When Ga7PAs6 (space group No. 119) is calculated with DFT-r2SCAN, the enthalpy of formation is -0.46 eV/atom.
When Rb4SSe (space group R-3m) is calculated with DFT-PBEsol, the enthalpy of formation is -1.04 eV/atom.
We ran optB88-vdW on Ge6S2Se3Te (space group No. 12) (remark: doubtful: it includes the strain energy of another functional's geometry) and found that its enthalpy of formation is -0.26 eV/atom.
We ran DFT-HSE06 on BaCu2O2 (space group No. 141) and found that its enthalpy of formation is -1.42 eV/atom.